Simulation summary

According to Boltzmann equation in PET-MAD, on a structure that the potential relaxed and DFT didn't, LaAl4Ac3O12 (P4/mmm) (temperature: 300, grain: 20) has a lattice thermal conductivity along a at 300 K by the Boltzmann equation in a learned potential of 11.22 W/(m K), a lattice thermal conductivity along b at 300 K by the Boltzmann equation in a learned potential of 11.22 W/(m K), a lattice thermal conductivity along c at 300 K by the Boltzmann equation in a learned potential of 12.89 W/(m K) and a mean lattice thermal conductivity in grains of 20 nm at 300 K by the Boltzmann equation in a learned potential of 5.78 W/(m K).